First-principles data

Within HSE06-D3(BJ)//r2SCAN+rVV10 with a CCSD(T) cluster correction, the etch step (*O)2SiF2 + CF4(g) → (*O)SiF3 + *OCF3 (CF4 breaking the Si-O back bond; once the site has reacted with 1 HF) on amorphous SiO2 slab terminated with OH at an areal density of 4.1 nm⁻² (Si site, starting coordination 2 F (1.57, 1.58 Å) + 2 O (1.60, 1.61 Å), rupture of the 1.61 Å bond, lateral cell area 1.45 nm²) (remark: r2SCAN+rVV10 missed its lab check on barriers; one patch of a glass that a learned potential made; one site of one small amorphous model; the surface is metastable, as it has a lower form) is found to have a barrier height ΔE‡ above the adsorbed pre-reaction complex of 3.24 eV, a transition state energy E_TS referenced to the free reactants of 3.03 eV, a reverse activation energy of 3.36 eV and a ΔE‡_overall (maximum of E_j − E_i with state j after state i) of 3.24 eV.
Within r2SCAN+rVV10, the etch step (*Si)2Si(OH)2 + HF(g) → (*Si)SiF(OH)2 + *SiH (HF breaking the Si-Si back bond; once the site has reacted with 1 H2O) on Si(111) with every top Si atom bearing a single H (periodic surface cell, 1.15 nm² in area) (remark: this method missed its lab check on barriers) is found to have a barrier height measured from the adsorbed state of 1.53 eV, an apparent activation barrier relative to the separated reactants of 1.00 eV and a reverse activation energy of 2.21 eV.